Simulation summary

According to r2SCAN+rVV10, an antipolar Pbca HfO2 (211) slab in vacuum (5 cation layers) (both surfaces with 4 × (2 F in place of one O) per 89 Å² cell each, indexed to a 10.0 Å × 5.2 Å × 5.0 Å cell) (remark: not checked against measurements; the k-mesh can miss a band edge) has a VBM depth below the mean vacuum level of the two faces of 8.30 eV, a χ (mean of both faces) of 3.43 eV and a calculated VBM–CBM gap (counting any surface states) of 4.87 eV.

At the r2SCAN+rVV10 level, a free-standing (100) film of 6 cation layers cut from polar orthorhombic (Pca21) ZrO2 (polar axis c, 1×2 cell, bare, doped with 1 Hf for Zr per 51 Å² cell, dopants in the middle layers) (remark: not checked against measurements; the doped film is only metastable; the k-mesh can miss a band edge) shows a VBM depth below the mean vacuum level of the two faces of 7.57 eV, a χ (mean of both faces) of 3.57 eV and a calculated VBM–CBM gap (counting any surface states) of 3.99 eV.